Calculations on In6Se7 (P2_1/m) (temperature: 600, bands: hse06, doping: 19) with Boltzmann transport with scattering in proportion to the density of states (r2SCAN's bands fitted to HSE06's, with spin-orbit coupling) yield a thermopower at n = 10¹⁹ cm⁻³ and T = 600 K with a scattering rate proportional to the density of states of -173 μV/K and a Seebeck coefficient α at nh = 10¹⁹ cm⁻³ and T = 600 K with relaxation time τ ∝ 1/DOS of 189 μV/K.
Calculations on Ga4SnSb2Te (I-42m) (temperature: 600, bands: hse06, doping: 19) with Boltzmann transport with scattering in proportion to the density of states (r2SCAN's bands fitted to HSE06's, with spin-orbit coupling) yield a thermopower at n = 10¹⁹ cm⁻³ and T = 600 K with a scattering rate proportional to the density of states of -18 μV/K and a Seebeck coefficient α at nh = 10¹⁹ cm⁻³ and T = 600 K with relaxation time τ ∝ 1/DOS of 238 μV/K.
With Boltzmann transport with scattering in proportion to the density of states (r2SCAN's bands fitted to HSE06's, with spin-orbit coupling), we obtain for Ag2BeSiTe4 (I-4) (temperature: 600, bands: hse06, doping: 19) a thermopower at n = 10¹⁹ cm⁻³ and T = 600 K with a scattering rate proportional to the density of states of -259 μV/K and a Seebeck coefficient α at nh = 10¹⁹ cm⁻³ and T = 600 K with relaxation time τ ∝ 1/DOS of 215 μV/K.
With Boltzmann transport with scattering in proportion to the density of states (r2SCAN's bands fitted to HSE06's, with spin-orbit coupling), we obtain for PbCuAsO4 (P-1) (temperature: 600, bands: hse06, doping: 19) a thermopower at n = 10¹⁹ cm⁻³ and T = 600 K with a scattering rate proportional to the density of states of -315 μV/K and a Seebeck coefficient α at nh = 10¹⁹ cm⁻³ and T = 600 K with relaxation time τ ∝ 1/DOS of 521 μV/K.
With Boltzmann transport with scattering in proportion to the density of states (r2SCAN's bands fitted to HSE06's, with spin-orbit coupling), we obtain for RbSb (P2_12_12_1) (temperature: 600, bands: hse06, doping: 19) a thermopower at n = 10¹⁹ cm⁻³ and T = 600 K with a scattering rate proportional to the density of states of -246 μV/K and a Seebeck coefficient α at nh = 10¹⁹ cm⁻³ and T = 600 K with relaxation time τ ∝ 1/DOS of 400 μV/K.
With Boltzmann transport with scattering in proportion to the density of states (r2SCAN's bands fitted to HSE06's, with spin-orbit coupling), we obtain for Sr3P4 (Fdd2) (temperature: 600, bands: hse06, doping: 19) a thermopower at n = 10¹⁹ cm⁻³ and T = 600 K with a scattering rate proportional to the density of states of -369 μV/K and a Seebeck coefficient α at nh = 10¹⁹ cm⁻³ and T = 600 K with relaxation time τ ∝ 1/DOS of 515 μV/K.
Calculations on Ca2AsI (R-3m) (temperature: 600, bands: hse06, doping: 19) with Boltzmann transport with scattering in proportion to the density of states (r2SCAN's bands fitted to HSE06's, with spin-orbit coupling) yield a thermopower at n = 10¹⁹ cm⁻³ and T = 600 K with a scattering rate proportional to the density of states of -343 μV/K and a Seebeck coefficient α at nh = 10¹⁹ cm⁻³ and T = 600 K with relaxation time τ ∝ 1/DOS of 311 μV/K.
With Boltzmann transport with scattering in proportion to the density of states (r2SCAN's bands fitted to HSE06's, with spin-orbit coupling), we obtain for Ga4GeSb2Se (I-42m) (temperature: 600, bands: hse06, doping: 19) a thermopower at n = 10¹⁹ cm⁻³ and T = 600 K with a scattering rate proportional to the density of states of -61 μV/K and a Seebeck coefficient α at nh = 10¹⁹ cm⁻³ and T = 600 K with relaxation time τ ∝ 1/DOS of 220 μV/K.
Calculations on BeZnSi2As4 (I-4) (temperature: 600, bands: hse06, doping: 19) with Boltzmann transport with scattering in proportion to the density of states (r2SCAN's bands fitted to HSE06's, with spin-orbit coupling) yield a thermopower at n = 10¹⁹ cm⁻³ and T = 600 K with a scattering rate proportional to the density of states of -341 μV/K and a Seebeck coefficient α at nh = 10¹⁹ cm⁻³ and T = 600 K with relaxation time τ ∝ 1/DOS of 293 μV/K.
With Boltzmann transport with scattering in proportion to the density of states (r2SCAN's bands fitted to HSE06's, with spin-orbit coupling), we obtain for FeSi2 (Cmce) (temperature: 600, bands: hse06, doping: 19) a thermopower at n = 10¹⁹ cm⁻³ and T = 600 K with a scattering rate proportional to the density of states of -609 μV/K and a Seebeck coefficient α at nh = 10¹⁹ cm⁻³ and T = 600 K with relaxation time τ ∝ 1/DOS of 214 μV/K.
Calculations on chalcopyrite CuAlTe2 (temperature: 600, bands: hse06, doping: 19) with Boltzmann transport with scattering in proportion to the density of states (r2SCAN's bands fitted to HSE06's, with spin-orbit coupling) yield a thermopower at n = 10¹⁹ cm⁻³ and T = 600 K with a scattering rate proportional to the density of states of -165 μV/K and a Seebeck coefficient α at nh = 10¹⁹ cm⁻³ and T = 600 K with relaxation time τ ∝ 1/DOS of 273 μV/K.
With Boltzmann transport with scattering in proportion to the density of states (r2SCAN's bands fitted to HSE06's, with spin-orbit coupling), we obtain for AgInTeSe (I212121) (temperature: 600, bands: hse06, doping: 19) a thermopower at n = 10¹⁹ cm⁻³ and T = 600 K with a scattering rate proportional to the density of states of -65 μV/K and a Seebeck coefficient α at nh = 10¹⁹ cm⁻³ and T = 600 K with relaxation time τ ∝ 1/DOS of 292 μV/K.
Calculations on CdZnGe2P4 (I-4) (temperature: 600, bands: hse06, doping: 19) with Boltzmann transport with scattering in proportion to the density of states (r2SCAN's bands fitted to HSE06's, with spin-orbit coupling) yield a thermopower at n = 10¹⁹ cm⁻³ and T = 600 K with a scattering rate proportional to the density of states of -237 μV/K and a Seebeck coefficient α at nh = 10¹⁹ cm⁻³ and T = 600 K with relaxation time τ ∝ 1/DOS of 307 μV/K.
Calculations on Y2CSe (R-3m) (temperature: 600, bands: hse06, doping: 19) with Boltzmann transport with scattering in proportion to the density of states (r2SCAN's bands fitted to HSE06's, with spin-orbit coupling) yield a thermopower at n = 10¹⁹ cm⁻³ and T = 600 K with a scattering rate proportional to the density of states of -254 μV/K and a Seebeck coefficient α at nh = 10¹⁹ cm⁻³ and T = 600 K with relaxation time τ ∝ 1/DOS of 176 μV/K.
Calculations on BaZnS2 (Pnma) (temperature: 600, bands: hse06, doping: 19) with Boltzmann transport with scattering in proportion to the density of states (r2SCAN's bands fitted to HSE06's, with spin-orbit coupling) yield a thermopower at n = 10¹⁹ cm⁻³ and T = 600 K with a scattering rate proportional to the density of states of -242 μV/K and a Seebeck coefficient α at nh = 10¹⁹ cm⁻³ and T = 600 K with relaxation time τ ∝ 1/DOS of 353 μV/K.
Calculations on Rb3Ag3P2 (R-3m) (temperature: 600, doping: 19) with scattering in proportion to the density of states in r2SCAN with spin-orbit coupling yield a thermopower at n = 10¹⁹ cm⁻³ and T = 600 K with a scattering rate proportional to the density of states of -226 μV/K and a Seebeck coefficient α at nh = 10¹⁹ cm⁻³ and T = 600 K with relaxation time τ ∝ 1/DOS of 428 μV/K.